Simulation summary

| formula | symmetry | case | theory | remark | result |
|---|---|---|---|---|---|
| CdCl2-type NiCl2 | - | -1% biaxial strain in the (0001) plane | r2SCAN+rVV10 | without LO-TO splitting | highest zone-center phonon 283 cm⁻¹ |
| Ge2SiC | No. 156 | at 16 GPa | LAK | doubtful | density of states within about 0.2 eV of the Fermi level 0.234 states/eV per atom |
| Al4HgNi | No. 166 | -3% biaxial strain in the (0001) plane | GGA-PBEsol | - | computed band gap 0.00 eV |
| Al2AgCuSe4 | No. 82 | -1% biaxial strain in the (001) plane | GGA-PBEsol | - | electron effective mass 0.11 electron masses |